DFT results

1. La3Ni2Sn7 [Cmmm, No. 65]: DFT-r2SCAN electrons per atom (filled shells, Sn 5s) 1.4, band centre from the Fermi level (filled shells, Sn 5s) -7.45 eV, electrons per atom (filled shells, Sn 5p) 2.6, band centre from the Fermi level (filled shells, Sn 5p) -2.80 eV